DFT results

formula; space group; system; theory; remark; base-10 logarithm of the solid solubility of phosphorus at 100 °C in atoms per matrix atom; base-10 logarithm of the solid solubility of phosphorus at 400 °C in atoms per matrix atom; base-10 logarithm of the solid solubility of phosphorus at 800 °C in atoms per matrix atom
IrO2 (iridium oxide); P42/mnm; P_i, at 1 bar P2, assuming no compound formation; DFT (r2SCAN); not checked against measurements; -15.9; -11.2; -9.0